{"compound": "pristine AlN (10-10) facet", "system": "surface N atom (bonded to 3 Al, and to In of the adsorbate; level with the adsorbate-free surface's top heavy atom; one of 2 alike) beside reacted InMe3 (split into CH3In (on N) and 2 × CH3 (on Al)), 1.08 nm⁻² coverage", "method": "r²SCAN+rVV10", "remark": "other products may be lower", "shortest bond length N-Al [Å]": 1.85, "longest bond length N-Al [Å]": 1.91, "bond length N-In (to the adsorbate) [Å]": 2.20}